First-principles data

We ran r²SCAN on LiTa(BO3)2 in R-3 and found that its ΔE_f is -2.73 eV/atom.

We ran GGA-PBE on GeTa₄Te₄ in #72 and found that its mean atomic volume is 30.4 Å³/atom.

When Fe₂Co₃Ca₃O₁₂ in #230 is calculated with r2SCAN+U, the mean atomic volume is 11.7 Å³/atom.

When Pr3Mg3CuAg2 in P-62m is calculated with GGA-PBE, the bulk modulus B_0 is 51 GPa.